Calculated properties

## 4H-germanium, gallium at a substitutional site (site 2 of 2), 12.5% Ga-doped
PBE results
lattice constant a: 4.057 Å
lattice constant c: 13.51 Å
mean distance from the doped site to its 4 nearest neighbours: 2.517 Å
change in volume per atom: 0.385 %

## hafnium oxysulfide in P2<sub>1</sub>3, No. 198, arsenic incorporated on the sulfur sublattice, sublattice concentration 1/8
PBEsol results
lattice constant a: 5.646 Å
mean distance from the doped site to its 11 nearest neighbours: 2.938 Å
change in volume per atom: 0.862 %

## Ti<sub>2</sub>TaAlC<sub>2</sub> in P6<sub>3</sub>/mmc, No. 194, magnesium incorporated on the titanium sublattice, 25% Mg-doped
PBEsol results
lattice constant a: 3.101 Å
lattice constant c: 18.92 Å
mean distance from the doped site to its 3 nearest neighbours: 2.206 Å
change in volume per atom: 2.895 %

## Mo<sub>2</sub>SeTe<sub>3</sub> in P3m1, No. 156, arsenic incorporated on the tellurium sublattice (site 3 of 3), 8.33% As-doped
rev-vdW-DF2 results
lattice constant a: 3.477 Å
lattice constant c: 13.43 Å
mean distance from the doped site to its 3 nearest neighbours: 2.530 Å
change in volume per atom: -2.566 %

## 2H-molybdenum diselenide, antimony incorporated on the molybdenum sublattice, sublattice concentration 1/8
r2SCAN+D3(BJ) results
lattice constant a: 3.391 Å
lattice constant c: 12.84 Å
mean distance from the doped site to its 6 nearest neighbours: 2.667 Å
change in volume per atom: 4.128 %

## InAl3O6 in R3, Zn substituting for In, 1 in 4
PBE results
lattice constant a: 4.984 Å
lattice constant c: 13.43 Å
mean distance from the doped site to its 6 nearest neighbours: 2.154 Å
change in volume per atom: -1.085 %

## RbLaRu<sub>2</sub>O<sub>6</sub> in P4/mmm, No. 123
PBE results
lattice constant a: 4.036 Å
lattice constant c: 7.736 Å

## 2H-aluminium phosphide, tin incorporated on the aluminum sublattice, 25% Sn-doped
LDA results
lattice constant a: 3.872 Å
lattice constant c: 6.662 Å
mean distance from the doped site to its 4 nearest neighbours: 2.595 Å
change in volume per atom: 7.615 %